DFT results

With r2SCAN meta-GGA, we obtain for the O interstitial (O_{i}) in MoSi2 (I4/mmm, no. 139) (under 1 bar of O2, if no compound forms) (remark: not checked against measurements) a log10 of the solubility in O atoms per host atom (100 °C) of -21.0, a log10 of the solubility in O atoms per host atom (400 °C) of -13.8 and a log10 of the solubility in O atoms per host atom (800 °C) of -10.3.
With r²SCAN+rVV10 on rescaled r²SCAN geometries, we obtain for interstitial O in W2C (P-31m) (under 1 bar of O2, if no compound forms) (remark: not checked against measurements; beyond the dilute limit, so only a formal value) a log10 of the solubility in O atoms per host atom (100 °C) of 2.6 and a log10 of the solubility in O atoms per host atom (400 °C) of -0.8.
With PBEsol on rescaled r²SCAN geometries, we obtain for interstitial O in HfB2 (P6/mmm) (under 1 bar of O2, if no compound forms) (remark: not checked against measurements) a log10 of the solubility in O atoms per host atom (100 °C) of -30.7, a log10 of the solubility in O atoms per host atom (400 °C) of -19.3 and a log10 of the solubility in O atoms per host atom (800 °C) of -14.0.
With r²SCAN+rVV10 on rescaled r²SCAN geometries, we obtain for the O interstitial (O_{i}) in Ta4N5 (I4/m, no. 87) (under 1 bar each of H2O and H2, if no compound forms) (remark: not checked against measurements) a log10 of the solubility in O atoms per host atom (100 °C) of -40.4, a log10 of the solubility in O atoms per host atom (400 °C) of -23.5 and a log10 of the solubility in O atoms per host atom (800 °C) of -15.5.